| formula | space group | theory | net magnetic moment μ [μB/atom] |
|---|---|---|---|
| Sr3ZrO5 | C2, monoclinic | r2SCAN | 0.00 |
| MgSc2WO4N2 | P1, triclinic | r2SCAN | 0.00 |
| Ta2Mn3Si | P63/mmc | r2SCAN | 0.00 |
| CdAu2SiTe4 | I-42m, tetragonal | r²SCAN+rVV10 | 0.00 |